Computed values

transition-state theory on rev-vdW-DF2//r2SCAN+rVV10 run on Mo(110) (clean surface), reaction MoCl5 → MoCl4* + Cl* at a full inhibitor layer of methanethiol (bound by MeSH → CH3S* + ½ H2; 7.8 per nm²), A = 1.54 nm², P = 10 Pa (remark: not checked against measurements; an unconfirmed saddle; each molecule is taken to wait as the bound ion; the adsorbed precursor is ionized, so this holds only at about one per cell; with estimated vibrations) finished: lg(k/s⁻¹) for the reaction starting from the adsorbed state, 400 °C = 1.2
hybrid DFT (HSE06) run on wurtzite AlN with Zn on 12.5% of the cation sites and Si on 12.5% of the cation sites, stress-free, one quasi-random Al36Zn6Si6N48 cell, single domain (remark: not checked against measurements) finished: piezoelectric tensor element e33 = 1.29 C m⁻², piezoelectric tensor element e31 = -0.55 C m⁻², piezoelectric tensor element e15 = -0.32 C m⁻², effective thin-film piezoelectric coefficient e31,f = -0.92 C m⁻²
PBE0-D3(BJ)//ωB97X-D3(BJ) run on gas-phase abstraction Ru(chd)(CO)3 + OH → Ru(cyclo[CH2CHCHCHCHCH])(CO)3 + H2O, chd: 1,3-cyclohexadiene (remark: the same calculation in ωB97M-V missed its lab check on transition metals' reaction enthalpies) finished: ΔH_r(T = 298 K) = -125.3 kJ/mol
rev-vdW-DF2 run on dissociation of adsorbed Ta(CH2)(CH3) into adsorbed Ta(CH3) and CH2 on the Si-terminated TaSi2(10-12) surface (remark: this method missed its lab check) finished: activation energy from the adsorbed reactant = 0.97 eV
DFT (r2SCAN) run on interstitial O at the Si-terminated CoSi2(111)–Ta-terminated WC-type TaN(0001) coincidence boundary, lowest-energy site, one solute atom per 0.86 nm², 7:12 surface unit cell match, twist angle 10.9°, TaN strain -2.2% and -2.2% (remark: an idealized interface, with no sites tried inside the TaN) finished: shortest O-Si distance from the solute = 1.80 angstrom, shortest O-Ta distance from the solute = 2.01 angstrom, net atomic charge of the O solute (Bader) = -1.46 e, Voronoi volume of the O solute = 10.5 Å^3
LAK run on PtPb3Bi (P4_2/mnm), r²SCAN geometry (remark: without dispersion, so weakly bound layers or chains may lie too far apart) finished: product of bulk resistivity and electron mean free path for current along a, with constant mean free path = 29.9 ×10⁻¹⁶ Ω m², (ρ₀λ)_c, constant mean free path = 14.9 ×10⁻¹⁶ Ω m², ρλ product (constant mean free path, from the direction-averaged conductivity) = 22.4 ×10⁻¹⁶ Ω m²
hybrid DFT (HSE06) run on interstitial C defect in the near-interface region of a SiO2/4H-SiC(11-20) stack, 0.9 Å into the amorphous SiO2 from interface 1, bonded to 1 C + 1 O at charge +2, bonded to 1 O at charge -2 (remark: one site in one model; one charge is only metastable; includes a wider rearrangement of the stack; the defect moves or rebonds away from this site; not converged with the cell's size; its depth differs with its charge; this method missed its lab check) finished: ε(0/-1) − E_VBM, 4H-SiC = 3.85 eV, thermodynamic charge-transition level ε(0/-1) below the conduction-band minimum of 4H-SiC = -0.72 eV, (0/-1) charge transition level above the a-SiO2 VBM = 6.24 eV, separation between the amorphous SiO2 conduction-band edge and the 0/-1 trap level, E_C − E_t = 1.23 eV, ε(0/-2) − E_VBM, 4H-SiC = 3.26 eV, thermodynamic charge-transition level ε(0/-2) below the conduction-band minimum of 4H-SiC = -0.12 eV
harmonic transition-state theory on rev-vdW-DF2 run on *CH3CH(CH3)NC(CH3)O + *O → *CH3C(CH3)NC(CH3)O + *OH on Cu(111) (remark: this method missed its lab check on barriers) finished: log10 of the forward reaction rate per site in s⁻¹ at unit coverages and 200 °C = 4.7, log10 of the forward reaction rate per site in s⁻¹ at unit coverages and 300 °C = 6.1, log10 of the forward reaction rate per site in s⁻¹ at unit coverages and 400 °C = 7.1, base-10 logarithm of the per-site reverse rate constant in s⁻¹ at 300 °C and unit coverages = 8.4